Computed values

monoanion [HfF3(OH)2(H2O)]⁻ in water solution, singlet state, octahedral geometry | B3LYP-D4/C-PCM with no outer waters | length of the shortest Hf–F bond 2.023 Å | max. Hf-F bond distance 2.038 Å | shortest distance from Hf to a coordinated hydroxide oxygen 2.021 Å | length of the longest hafnium–hydroxide bond 2.053 Å | Hf–OH₂ distance 2.365 Å